First-principles data

| Formula | Space group | Case | Method | Remark | Result |
|---|---|---|---|---|---|
| amorphous WO3 | - | reaction W-O + HF → W-F + H-O of one molecule with one W-O bond, at one 1.76 Å bond picked for a low product, with the attacked W bonded to 5 O, and the leaving O to 2 W at an angle of 126° to the bond, before the molecule comes | r²SCAN+rVV10 | a learned potential made the glass; its cells are open ones, with large voids | q_Bader(attacked W) 2.94 e; partial charge (Bader) on the leaving O -1.01 e |
| 2H-MoTe₂ (P63/mmc) substitutionally doped with hafnium to 5.4×10²⁰ cm⁻³ (4.17% of the molybdenum sites) | - | bulk van der Waals crystal, ordered neutral dopants, lattice fixed at undoped-host r2SCAN+rVV10 values, mm2 (C2v) site, without spin-orbit coupling | TASK on r²SCAN+rVV10 geometries | not checked against measurements; another form is close in energy, and other methods may prefer it; other states lie between the host-like edges | calculated energy gap change due to doping, between the band edges of host character -0.063 eV |
| Pt(acac)2(g) + Cl(g) → Pt(CH₃C(O)CHC(CH₂)O)(acac)(g) + HCl(g) | - | acac: acetylacetonate | PBE0-D3(BJ)//ωB97X-D3(BJ) | the same calculation in ωB97M-V missed its lab check on transition metals' reaction enthalpies | H(products) − H(reactants) at 298 K -44.7 kJ mol⁻¹ |
| α-Al2O3 | R-3c | C on O's site next to Hf on Al's site, charge 0, spin 1/2, about C1 symmetry, nucleus: Al with 5 O at 1.83 to 2.09 Å and 1 C at 1.94 Å, 1.94 Å from the atom with the most spin | r²SCAN on HSE06 geometries | - | quadrupole coupling constant CQ(²⁷Al) -12.0 MHz; spin-up minus spin-down electron count in the atom's Voronoi cell 0.007 electrons |
| wurtzite GaN | P63mc | interstitial Mo, in the lowest form on its migration path | DFT-HSE06 | the supercell may bias an open shell's anisotropy; not checked against measurements | min eig(Pij), elastic dipole tensor, q = +3, EF − E_VBM = 0 (positive for expansion) 15.9 eV; intermediate principal value of the elastic dipole tensor (positive = expansive) for charge state +3, Fermi level at the VBM 26.6 eV; elastic dipole tensor, max. principal value (q = +3, EF at VBM, > 0 for expansion) 27.9 eV |
| TaC | Fm3̄m | Br diffusing interstitially, ground state Br on a C site with the C atom pushed out, 1 bar each of HBr and H₂, dilute limit, no compound formation | r²SCAN+rVV10 + harmonic transition-state theory on rescaled r²SCAN geometries and vibrations | not checked against measurements; the small cell strains the interstitial, raising its energy; the small cell strains the saddle, raising its energy; a lower path may have been missed | log10 permeability in atoms/(m·s) at 100 °C -192.8; log10 permeability in atoms/(m·s) at 400 °C -99.4; log10 permeability in atoms/(m·s) at 800 °C -56.1 |
| O vacancy near the interface of SiO₂ on the polar faces of Al₀.₂₅Ga₀.₇₅N | - | 1.8 Å into the amorphous SiO2 from interface 2, the N face, (000-1), of Al0.25Ga0.75N against SiO2, at a site bonded to 1 Ga + 1 Si, Fermi level at the VBM of Al0.25Ga0.75N, against O2 molecules | DFT-r2SCAN | one site in one model; not checked against measurements | defect formation energy E_f for q = 0 4.06 eV |
| cobalt at the Σ3 (111) coherent twin boundary with a [11̄0] tilt axis in fcc iridium | - | replacing Ir, 5.21 solute atoms per nm² | DFT-PBEsol | - | Co dopant magnetic moment 1.28 μB |
| antimony in place of an tungsten atom in amorphous W₃₉Si₂₃N₃₈ | - | averaged over sites | PBEsol on r²SCAN geometries | not checked against measurements; a learned potential made the glass; some hops differ from the host atom's; sites were chosen for an easy hop of the host's atom | impurity–vacancy binding energy with a neighboring V_W (positive values mean attraction) 0.48 eV; Q − Q_self for the vacancy hop, with W as the self-diffusing atom (barrier difference less binding) -1.07 eV |
| reaction [Ce(C₂H₆O₇P₂)(OH)(H₂O)₅]⁺ ⇌ [Ce(C₂H₅O₇P₂)(OH)(H₂O)₄] + H₂O + H⁺ in aqueous solution | - | ligand, in any protonation state: 1-hydroxyethane-1,1-diphosphonate | PBE0-D3(BJ)/SMD//B3LYP-D4 with no outer waters and a literature proton hydration energy | the same calculation in ωB97M-V/SMD missed its lab check; the method's mean absolute error on like measurements is 4.1 log units | pKa value at 25 °C 3.3 |
| diamond cubic Si | - | complex formed by As on a lattice site and Sb on a lattice site, total spin moment of 1 μB in the +1 charge state and 0 μB in the 0 charge state | HISS | it has rearranged away from the named sites; the pair isn't bound at some charges; from an extrapolated curve; such values missed their lab check | E(q = 0, Req of q = +1) − E(q = 0, Req of q = 0) 0.29 eV |
| CF₃C(O)CHC(CF)O* → CF₂C(O)CHC(CF)O* + F* step on a θ-CuAl₂(101) slab with mixed Al/Cu termination | - | - | rev-vdW-DF2 | not checked against measurements | reaction energy for separately adsorbed reactants and products -0.65 eV |
| 4H-SiC | - | complex formed by a substitutional Al impurity at the Si site and a substitutional O impurity at the C site, 4H polytype, charge 0, spin 1/2, on the hexagonal site of C and the quasi-cubic site of Si, about C1 symmetry, nucleus: C with 4 Si at 1.85 to 1.88 Å, 1.85 Å from the atom with the most spin | DD-PBE0 on HSE06 geometries | - | isotropic ¹³C hyperfine coupling constant 2.58 MHz; ¹³C anisotropic hyperfine parameter b (A∥ = a + 2b) 3.67 MHz; spin-up minus spin-down electron count in the atom's Voronoi cell 0.041 electrons |
| bare CoSi2(111), ending in a Si-Co-Si trilayer | - | ordered monolayer of the carboxylic acid C19H38O2 (R-COOH → RCOO* + ½ H2, R = octadecyl), 4.1 molecules per square nanometre, with 2 in the computational cell | BEEF-vdW on rev-vdW-DF2 geometries | not checked against measurements | grafting energy per molecule from the vapour onto the ungrafted surface (favourable when negative) -2.11 eV; surface work function prior to functionalisation 5.37 eV |
| bare InP(110) | - | F atom (in F5W; bonded to W; F-W 1.88 Å) of the adsorbed product of the step WF6 → WF5* + F*, coverage 0.68 per nm² | HSE06 ΔSCF on r²SCAN+rVV10 geometries | not checked against measurements; the product may have lower forms; less sure, as electrons probably drifted into a level that the hole pulls down | EB(F 1s) − EB(F 1s, F bonded to W in WF₆ gas) -4.18 eV |
| HfSiO₄ | I4₁/amd | complex formed by a substitutional B impurity at the Si site and a H interstitial, charge +1, spin 1/2, about C1 symmetry, nucleus: O with 1 Si at 1.63 Å and 2 Hf at 2.09 to 2.33 Å, 2.87 Å from the atom with the most spin | r²SCAN on HSE06 geometries | the sign means little, as η is near 1 | ¹⁷O nuclear quadrupole coupling e²Qq/h -2.54 MHz |